Computed values

- Au₄Mg₂YLa in R3̄m: r2SCAN meta-GGA unscreened plasma energy of free electrons 5.05 eV, least unscreened plasma energy over polarisations 3.92 eV, lowest plasmon 11.39 eV, plasmonic quality −ε1/ε2 at 633 nm 0.78, sunlight absorbed by an opaque piece 34 %, daylight through a 10 nm film 42 %
- FeMgSc₂C in P4/mmm: r2SCAN meta-GGA states at the Fermi level 0.32 per eV per atom